First-principles data

hybrid DFT (HSE06) predicts that lithium arsenide (P6_3/mmc, no. 194) has a calculated minimum vertical gap between the valence and conduction bands of 2.55 eV, a theoretical density of 2.52 g/cc and an energy above the convex hull of competing phases of -123 meV atom⁻¹. When it is measured, the density is 2.42 g/cm³ (hexagonal, calculated from crystal structure).

hybrid DFT (HSE06) predicts that CaCdGe2O6 (R3) has a calculated minimum vertical gap between the valence and conduction bands of 4.33 eV, a theoretical density of 5.72 g/cc and an energy above the convex hull of competing phases of 56 meV atom⁻¹.